DFT results

According to r2SCAN, an O vacancy near the interface of amorphous Al2O3 on β-Ga2O3(-201) (5.4 Å into the amorphous Al2O3 from interface 2, at a site bonded to 3 Al) (remark: one site in one model; shallow levels aren't counted; a lower structure may be missing) has a stable charge across the gap of β-Ga2O3 of 2 e.